Simulation summary

When Rb2CuCl4 (rubidium tetrachlorocuprate(II)) (Cmce) is calculated with r2SCAN+rVV10, the formation energy is -1.69 eV/atom.
When tavorite-type iron(III) hydroxide sulfate (C2/c) is calculated with r2SCAN+U and HSE06 (remark: has imaginary modes), the electronic permittivity is 3.30, the refractive index is 1.82, the birefringence is 0.095, the reflectance below the gap is 0.084, the electronic polarisability is 8.84 Å³ per formula unit and the highest polar longitudinal frequency is 3701 cm-1. As measured, Fe(SO4)(OH) (phase not stated) has a refractive index of 1.918 (at 589 nm, greatest principal value).
We ran r2SCAN + spin-orbit coupling on holes in Ca3Pb (Pm-3m) (remark: The undoped crystal's own electrons and holes change the coefficient by 10 μV/K or more up to 10²⁰ per cm³ at 300 K, up to 10²¹ at 600 K and up to 10²¹ at 900 K, and the second set's often at heavier doping and lower temperature too. Those values, of which some even have their sign reversed, hang on the overlap, and on giving electrons and holes the same relaxation time. r2SCAN can close a real gap. HSE06 gives these bands no gap) and found that its highest power factor over relaxation time (300 K) is 10 ×10¹⁰ W/(m K² s), its highest power factor over relaxation time (600 K) is 11 ×10¹⁰ W/(m K² s) and its highest power factor over relaxation time (900 K) is 5.9 ×10¹⁰ W/(m K² s).
When ScWF6 (R-3) is calculated with r2SCAN+U, the rms displacement at 298 K (Sc, c) is 0.083 Å, the rms displacement at 298 K (Sc, perpendicular to c) is 0.090 Å, the rms displacement at 298 K (W, c) is 0.078 Å, the rms displacement at 298 K (W, perpendicular to c) is 0.085 Å, the rms displacement at 298 K (F, c) is 0.135 Å and the rms displacement at 298 K (F, perpendicular to c) is 0.130 Å.
We ran r2SCAN on Nb2GaC MAX phase (P63/mmc) and found that its compliances at 0 K (S11 + S12) is 3.75 1/TPa, its compliances at 0 K (S13) is -1.86 1/TPa and its compliances at 0 K (S33) is 5.38 1/TPa.
We ran r2SCAN+rVV10 on Sr6N2Te3 (I4/mmm) and found that its formation energy is -1.45 eV/atom.
When Sn5Se7 (C2/m) (at 300 K) is calculated with r2SCAN+rVV10, the median free path (heat carriers) is 6.3 nm, the median speed (heat carriers) is 1.3 km/s and the median lifetime (heat carriers) is 4.8 ps.
We ran r2SCAN on triclinic hilgardite (Ca2B5O9Cl·H2O) (P1) (remark: signs depend on the cell's orientation) and found that its piezoelectric strain coefficient (d21) is -1.1 pC/N, its piezoelectric strain coefficient (d22) is 0.9 pC/N, its piezoelectric strain coefficient (d23) is -0.4 pC/N, its piezoelectric strain coefficient (d24) is -0.1 pC/N, its piezoelectric strain coefficient (d25) is 0.5 pC/N and its piezoelectric strain coefficient (d26) is -0.7 pC/N.
We ran r2SCAN on CaP2S6 (C2/c) (remark: without LO-TO splitting) and found that its highest zone-center phonon frequency is 636 cm-1.
When Ag5Cr2F12 (C2/m) is calculated with r2SCAN+U, the rms displacement along one axis at 298 K (Ag) is 0.141 Å, the rms displacement along one axis at 298 K (Cr) is 0.111 Å and the rms displacement along one axis at 298 K (F) is 0.152 Å.
When electron transport in BaAgScSe2S (Cmcm) is calculated with r2SCAN + spin-orbit coupling, the Seebeck coefficient at 600 K (doping 1e+18 per cm³) is -595 μV/K, the Seebeck coefficient at 600 K (doping 1e+19 per cm³) is -398 μV/K, the Seebeck coefficient at 600 K (doping 1e+20 per cm³) is -213 μV/K and the Seebeck coefficient at 600 K (doping 1e+21 per cm³) is -81 μV/K.
When Y2OS2 (P21/c) is calculated with r2SCAN, the rms displacement at 298 K (S, a) is 0.085 Å, the rms displacement at 298 K (S, b) is 0.083 Å and the rms displacement at 298 K (S, c) is 0.086 Å.